First-principles data

Q: What does HSE06 give for O vacancy with 2 added H atoms near the amorphous Al2O3/amorphous SiO2 interface (2.1 Å from interface 1 on the amorphous Al2O3 side) (remark: one site in one model; the passivant doesn't stay bonded at the defect; an unsure charge correction; this method missed its lab check)?
A: The trap energy E_T − E_V for the +4/+2 transition, with respect to the a-Al2O3 valence band is 2.12 eV.